| Compound | Space group | Case | Method | Remark | Result | observed |
|---|---|---|---|---|---|---|
| monoclinic Sn3PtSe7S | Cm | - | PBE | doubtful: it includes the strain energy of another functional's geometry | mixing enthalpy with respect to R-3m Sn3PtS8 and R-3m Sn3PtSe8 3.288 meV/atom | - |
| AlAs | - | - | PW91 | - | computed direct gap Eg,dir 1.764 eV | smallest direct gap = 3.13 eV (Gamma-Gamma) |
| monoclinic Zr2Mo3WN6 | Cm | - | PET-MAD-S 1.6 (machine-learned potential) | - | V/N 11 Å³/atom | - |
| monoclinic BiSbTe3 | P2_1/m | 2D sheet, 1 layer | HSE06@PBE | - | computed direct gap Eg,dir 1.428 eV | - |